First-principles data

| Compound | Space group | Functional | Remark | Result |
|---|---|---|---|---|
| CuAu-ordered Ga0.5Al0.5As | - | DFT (r2SCAN) | signs depend on the cell's orientation | electronic contribution to the electro-optic coefficient r13 2.38 pm/V; electronic contribution to the electro-optic coefficient r51 2.38 pm/V |
| BaSc2O7B2 | R32, no. 155 | DFT (r2SCAN) | signs depend on the cell's orientation | electronic contribution to the electro-optic coefficient r11 -1.57 pm/V; electronic contribution to the electro-optic coefficient r41 0.00 pm/V |
| LiNbO3-type ZnGeO3 | R3c | DFT (r2SCAN) | signs depend on the cell's orientation | electronic contribution to the electro-optic coefficient r33 0.04 pm/V; electronic contribution to the electro-optic coefficient r22 -0.09 pm/V; electronic contribution to the electro-optic coefficient r13 -0.16 pm/V; electronic contribution to the electro-optic coefficient r51 -0.17 pm/V |
| Lu4Sr3O9 | R3, no. 146 | DFT (r2SCAN) | signs depend on the cell's orientation | electronic contribution to the electro-optic coefficient r33 -0.16 pm/V; electronic contribution to the electro-optic coefficient r11 0.57 pm/V; electronic contribution to the electro-optic coefficient r13 -0.04 pm/V; electronic contribution to the electro-optic coefficient r51 -0.04 pm/V; electronic contribution to the electro-optic coefficient r22 0.08 pm/V; electronic contribution to the electro-optic coefficient r41 0.00 pm/V |
| strontium zinc oxide | Pna2_1, no. 33 | DFT (r2SCAN) | signs depend on the cell's orientation | electronic contribution to the electro-optic coefficient r33 -0.01 pm/V; electronic contribution to the electro-optic coefficient r13 0.53 pm/V; electronic contribution to the electro-optic coefficient r51 0.56 pm/V; electronic contribution to the electro-optic coefficient r23 0.44 pm/V; electronic contribution to the electro-optic coefficient r42 0.45 pm/V |
| HgAg2SiS4 | Pmn2_1, no. 31 | DFT (r2SCAN) | signs depend on the cell's orientation | electronic contribution to the electro-optic coefficient r33 -3.12 pm/V; electronic contribution to the electro-optic coefficient r13 1.19 pm/V; electronic contribution to the electro-optic coefficient r51 1.12 pm/V; electronic contribution to the electro-optic coefficient r23 1.22 pm/V; electronic contribution to the electro-optic coefficient r42 1.11 pm/V |
| Sn2BaO3 | C2, no. 5 | DFT (r2SCAN) | signs depend on the cell's orientation | electronic contribution to the electro-optic coefficient r22 1.19 pm/V; electronic contribution to the electro-optic coefficient r41 0.47 pm/V; electronic contribution to the electro-optic coefficient r12 0.01 pm/V; electronic contribution to the electro-optic coefficient r61 0.02 pm/V; electronic contribution to the electro-optic coefficient r32 0.39 pm/V; electronic contribution to the electro-optic coefficient r63 0.48 pm/V |
| GaZnPS | R3m, no. 160 | DFT (r2SCAN) | signs depend on the cell's orientation | electronic contribution to the electro-optic coefficient r33 -2.28 pm/V; electronic contribution to the electro-optic coefficient r22 1.36 pm/V; electronic contribution to the electro-optic coefficient r51 0.97 pm/V; electronic contribution to the electro-optic coefficient r13 0.93 pm/V |